When a surface O atom (bonded to 2 Si; 2.8 Å below the adsorbate-free surface's top heavy atom) beside reacted Cl2 (split into CH3Cl (with CH3 from the slab, with no bond to the surface) and Cl (on Si)) on CH3-functionalized a-SiO2 with 4.1 Si-CH3 sites per nm² (coverage 0.69 per nm²) is calculated with r2SCAN+rVV10 (remark: one small patch, and a learned potential made the glass; other products may be lower), the d_O-Si is 1.61 Å.